Simulation summary

A neutral As_N center in orthorhombic In3GaN2As2 (space group #35) (simulation box of 32 atoms) was studied in r²SCAN, where its mean outward relaxation of the nearest neighbours around the defect equals 0.382 Å and its largest atomic shift in the host crystal equals 0.417 Å.

The (110) surface of SrCaPtAu (space group F-43m) (7.6 Å film) was studied in HSE (remark: doubtful), where its average DOS within approximately ±0.2 eV of the Fermi level equals 0.246 states/eV per atom.

tetragonal Pd3NiS4 (space group #84) was studied in MACE-MPA-0 (machine-learned potential), where its bulk modulus K equals 111 GPa.

a (001)-oriented tetragonal ordered Ba0.5Ca0.5 surface (space group #129) (film thickness 9.0 Å) was studied in HISS, where its average DOS within approximately ±0.2 eV of the Fermi level equals 1.073 states/eV per atom.